According to ωB97X-D3(BJ), the CrO$_2$Cl···CH$_3$Cl product complex formed by gas-phase abstraction from CrO$_2$Cl$_2$ by CH$_3$ (doublet) has a Cr-Cl bond length (bond that breaks during the reaction) of 2.34 Å, a Mayer bond order of the reaction's scissile Cr–Cl bond of 0.49, a distance between the C and Cl atoms that become bonded in the reaction of 1.79 Å and a Mayer bond order of the C–Cl bond formed in the reaction of 0.89.